Calculated properties

Within rev-vdW-DF2, Ni(CH3CH(CH3)NC(CH3)NC(CH3)CH3)(iPr-amd) adsorbed on Al/Ni-terminated NiAl(110) (iPr-amd: N,N'-diisopropylacetamidinate) (remark: some starts fell apart, so it may be short-lived) is found to have a shortest bond from adsorbate Ni to surface Ni of 2.34 Å, a shortest bond from adsorbate Ni to surface Al of 2.49 Å, a shortest bond from adsorbate C to surface Al of 2.10 Å, a shortest bond from adsorbate N to surface Ni of 2.00 Å, a shortest bond from adsorbate N to surface Al of 1.98 Å and a longest C-C bond length within the adsorbate of 1.53 Å.